Computed values

With HSE06 hybrid DFT, we obtain for tetragonal V₄CrFe (P4/mmm, no. 123) (remark: without LO-TO splitting) a highest zone-center phonon frequency of 374 cm⁻¹.